Computed values

* InMnV₆ [Pm3̄]: DFT-r2SCAN V_zz at the V nucleus -3.02 ×10²¹ V/m², V quadrupolar asymmetry parameter η_Q 0.92, magnitude of the V quadrupole coupling constant 3.79 MHz, highest zero-field quadrupole resonance frequency of the V nuclei 0.739 MHz, V_zz at the Mn nucleus 0.00 ×10²¹ V/m², V_zz at the In nucleus 0.00 ×10²¹ V/m²
* Mg6AlS8 [Fm-3m]: DFT-r2SCAN ΔE_f -1.5 eV atom⁻¹
* Na2MgIrO4 [P2/m]: DFT-r2SCAN mean Bader charge on sodium atoms 0.87 e, mean Bader charge on magnesium atoms 1.75 e, mean Bader charge on iridium atoms 1.63 e, mean Bader charge on oxygen atoms -1.28 e
* PtK₂Cl₄ [P4/mmm]: r2SCAN+rVV10 mean K Bader volume 20.2 Å³, mean Pt Bader volume 23.6 Å³, mean Cl Bader volume 29.9 Å³
* ZrTeSe [C2/m]: r2SCAN+rVV10 Se 4p-band center vs. E_F (occupied states) -3.32 eV
* Nb₄TaC₅ [Immm]: DFT-r2SCAN small-sphere absorption in water over the 400–700 nm range 21 μm²/μm³, small-sphere absorption in water over the 700–1350 nm range 5.8 μm²/μm³
* Y3Au5 [P-62m]: DFT-r2SCAN mean Bader charge on yttrium atoms 1.82 e, mean Bader charge on gold atoms -1.09 e
* PtK₃H₅ [P4/mbm]: DFT-r2SCAN m_n* parallel to the (001) plane 1.2 m_e, electron effective mass along [001] 1.2 m_e
* VHfAs [Pnma]: DFT-r2SCAN (remark: metallic, and in good metals electrons carry most of the heat) B/G ratio 1.39, longitudinal wave speed c_L 5.06 km/s, transverse sound velocity 3.07 km/s, average sound velocity 3.39 km/s, T_D 399 K, theoretical minimum κ_L 0.98 W/(m K)
* BiAuBa [I4₁md]: r2SCAN+rVV10 spectral reflectance R(λ) at 450 nm 43 %, spectral reflectance R(λ) at 550 nm 43 %, spectral reflectance R(λ) at 633 nm 56 %, spectral reflectance R(λ) at 650 nm 56 %
* Ta3GeN [Cmcm]: DFT-r2SCAN bulk modulus B 249 GPa
* Hf3Ni2Cu [Cmmm]: DFT-r2SCAN spectral width of the indefinite-permittivity range 0.00 eV, ⟨ε_2^inter⟩ (800–2500 nm) 35
* In₂Pd₈Se [P4/mmm]: DFT-r2SCAN V_zz at the In nucleus -0.81 ×10²¹ V/m², In quadrupolar asymmetry parameter η_Q 0.00, magnitude of the In quadrupole coupling constant 15.1 MHz, highest zero-field quadrupole resonance frequency of the In nuclei 2.51 MHz, V_zz at the Se nucleus 0.76 ×10²¹ V/m², Se quadrupolar asymmetry parameter η_Q 0.00
* Fr2CoO3 [Cmcm]: r2SCAN+U energy above the convex hull 17 meV atom⁻¹, density 6.49 g/cc, formation enthalpy with spin-orbit coupling -1.318 eV atom⁻¹
* Ni₄MgSc₃ [R3̄m]: DFT-r2SCAN density of states at the Fermi level 0.63 per eV per atom
* Zr₂PbO₂ [I4/mmm]: DFT-HSE06 calculated energy band gap 0.0 eV
* Sn₂Ni₂Sr [Fddd]: DFT-r2SCAN minimum nickel–tin bond distance d_min 2.51 Å, minimum strontium–nickel bond distance d_min 3.24 Å
* In₂Ir₄LaGe₄ [I4̄2m]: DFT-r2SCAN D(E_F) with spin-orbit interaction 0.27 per eV per atom
* Al₃Ir₂NiHf₃ [P6̄2m]: DFT-r2SCAN density of states at the Fermi level 0.31 per eV per atom
* Ga₃Rh₂ [P3̄m1]: DFT-r2SCAN CIELAB lightness L* 77, CIELAB red-green coordinate a* -3, colour coordinate b* 9, C* 10
* Ga₉Co₂ [P2₁/c]: DFT-r2SCAN density of states at the Fermi level 0.23 per eV per atom
* Ga₈AuPd₂ [C2/m]: DFT-r2SCAN minimum Ga–Ga interatomic distance 2.44 Å, minimum gold–gallium bond distance d_min 2.60 Å, minimum palladium–gallium bond distance d_min 2.64 Å
* SnSrP [P4/nmm]: r2SCAN+rVV10 CIELAB lightness L* 70, CIELAB red-green coordinate a* -3, colour coordinate b* 11, C* 12
* TlDyCdCl6 [P-31c]: r2SCAN+rVV10 m_n* parallel to the (001) plane 0.62 m_e, electron effective mass along [001] 1.5 m_e